Computed values

## monoclinic HfO2 (space group P21/c), S on O's site next to Sr on Hf's site, charge +1, spin 1/2, on the O site with 3 Hf at a mean 2.08 Å, about C1 symmetry, nucleus: Sr with 6 O at 2.25 to 2.51 Å and 1 S at 2.74 Å, part of the defect, 2.74 Å from the atom with the most spin
HSE results
remark: this charge is never the stable one; the isotropic part lacks core polarization
⁸⁷Sr principal hyperfine coupling constant of smallest magnitude: 1.57 MHz
strontium-87 hyperfine tensor eigenvalue with the middle absolute value: 1.74 MHz
largest-magnitude principal value of the ⁸⁷Sr hyperfine tensor: -4.80 MHz